First-principles data

crystal  case  method  remark  result
a shorted capacitor of wurtzite Al0.67Sc0.33N (0001) between W(110) electrodes  10 cation planes thick, ordered alloy with zigzag chains of the rarer cation, bcc W strained to fit the film, abrupt single-domain model  HSE06 band edges on the r2SCAN+rVV10 line-up  this method missed its lab check  φBn at the interface where P points from the electrode into the film 1.30 eV; conduction-band offset from the electrode Fermi level (P toward the interface) 1.83 eV; Φp (P pointing away from the interface) 2.94 eV; hole barrier height for polarization directed toward the interface 2.42 eV
TS-2 of aqueous HF₂⁻ attack cleaving the Si–Si bond in Si(SiH₃)(OH)₂-SiH₃, a silicon cluster model  no further explicit waters, etchant at 1 mol/L, associative path; at this point: Si-Si breaks and 2 H transfers  B3LYP-D4/C-PCM  -  distance between the central Si and the leaving Si 3.422 angstrom; imaginary frequency magnitude 54 1/cm